Computed values

At the r2SCAN level, CuHf3Si3 (C2/m, no. 12) shows a Cu-site Vzz of 2.32 ×10²¹ V/m², a η of the EFG at Cu of 0.91, an absolute value of eQV_zz/h at the copper nucleus of 12.3 MHz and a maximum copper nuclear quadrupole resonance (NQR) frequency of 6.97 MHz.
At the r2SCAN level, In2IrSr2 (C2/m, no. 12) shows an Im ε_inter at ħω = 0.5 eV of 56, an Im ε_inter at ħω = 0.75 eV of 42, an Im ε_inter at ħω = 1 eV of 27, an Im ε_inter at ħω = 1.25 eV of 16, an Im ε_inter at ħω = 1.5 eV of 13 and an Im ε_inter at ħω = 2 eV of 15.